Simulation summary

Task: estimate the DFT (r2SCAN) result for W at a Cu site of the [001] Σ5 (310) symmetric tilt grain boundary in θ-CuAl2 (substituting for Cu 1.3 Å from the boundary plane, one solute atom per 0.91 nm²) (remark: not checked against measurements; the solute relaxes over 1 Å off that site).
Answer: solute binding energy relative to a substitutional site in bulk CuAl2, negative if bound -0.30 eV